{"compound": "CsKTeF6", "space_group": "P312", "method": "PBEsol+D3(BJ)", "energy of formation [eV per atom]": -2.5}
{"compound": "Cd2Pb3S3Se2", "space_group": "R-3m", "method": "GGA-PBEsol", "energy of formation [eV per atom]": -0.5}
{"compound": "AsNiO3", "space_group": "Pnma", "method": "r²SCAN", "remark": "not the ground state; doubtful: the cells may be in different spin or electronic states, so their differences needn't come from the stated change", "energy of formation [eV per atom]": -1.1}
{"compound": "C20H12I2N4O4", "space_group": "Cc", "method": "rVV10", "energy of formation [eV per atom]": -0.2}
{"compound": "Nb2WMoSe8", "space_group": "Pmm2", "method": "LDA", "remark": "doubtful: it includes the strain energy of another functional's geometry", "energy of formation [eV per atom]": -0.8}
{"compound": "Pd2InSn", "space_group": "P4/mmm", "method": "HSE", "energy of formation [eV per atom]": -0.4}
{"compound": "Ca4GaTaO8", "space_group": "Cmmm", "method": "GGA-PBEsol", "energy of formation [eV per atom]": -2.9}
{"compound": "La2HfRh4Si3", "space_group": "P-4m2", "method": "GGA-PBEsol", "energy of formation [eV per atom]": -1.0}
{"compound": "HfTe2", "space_group": "P63mc", "method": "optB88-vdW", "energy of formation [eV per atom]": -0.9}
{"compound": "TiRuSb2O8", "space_group": "Amm2", "method": "GGA-PBEsol", "energy of formation [eV per atom]": -1.6}
{"compound": "La2NiGaO6", "space_group": "C2/m", "system": "spins ferromagnetic", "method": "r²SCAN", "energy of formation [eV per atom]": -2.7}
{"compound": "In2Si5", "space_group": "R-3m", "method": "r²SCAN", "energy of formation [eV per atom]": 0.5}
{"compound": "Cu8AgAu", "space_group": "P2/m", "method": "r²SCAN", "energy of formation [eV per atom]": 0.1}
{"compound": "Sn7Ge4Pb", "space_group": "P3m1", "method": "r²SCAN", "energy of formation [eV per atom]": 0.1}
{"compound": "CuAl4MnSe8", "space_group": "R3m", "method": "PET-OMat-S (machine-learned potential)", "energy of formation [eV per atom]": -0.7}
{"compound": "Mg3Nb2Se8", "space_group": "C2/m", "method": "r²SCAN", "energy of formation [eV per atom]": -1.0}